1. monoclinic HfO₂, H at an interstitial site next to an O self-interstitial (Hᵢ–Oᵢ), N↑ − N↓ equivalent to 0 μB at q = +1 and 1 μB at q = 0, higher-lying local minimum at q = 0: hybrid DFT (HSE06) (remark: a lower electronic state was found; one charge is never the lowest (negative U); the host also self-traps holes; such barriers missed their lab check, and real ones can be far lower) classical thermal barrier for hole capture from the 1D configuration-coordinate model, starting charge state 0 0.01 eV